single gas-phase pair of neutral Co and Ru atoms, lowest-energy electronic solution found, head-on encounter, energy as ECM | scalar-relativistic LDA (remark: not checked against measurements) | distance of closest approach (at 1 eV) 1.525 Å | distance of closest approach (at 3 eV) 1.475 Å | distance of closest approach (at 10 eV) 1.364 Å | distance of closest approach (at 30 eV) 1.210 Å | distance of closest approach (at 100 eV) 1.001 Å | distance of closest approach (at 300 eV) 0.800 Å
Ru(0001), with a quarter layer of O in hcp hollows (2×2), Hf atom (bonded to 10 C and 2 Cl, and to O of the surface) of intact adsorbed HfCp2Cl2, coverage 0.99 per nm² | RPBE ΔSCF on r²SCAN+rVV10 geometries (remark: not checked against measurements; less sure for a transition metal in a compound) | core-level Hf 4f7/2 binding-energy shift (relative to Hf bonded to 2 Cl and 10 C in gaseous HfCp2Cl2, after adding the adsorbate-free surface's work function) -0.59 eV